Calculated properties

HSE06 run on Zn8SSe7 in P1, v_Se^{0} (site 1 of 5), 32-site supercell finished: calculated widest gap near the Fermi level = 2.668 eV, calculated gap between filled and empty levels = 2.668 eV
r2SCAN run on CsKO2 in C2/c, Sr_K, 1/8 substitution finished: calculated widest gap near the Fermi level = 1.624 eV, calculated gap between filled and empty levels = 0.115 eV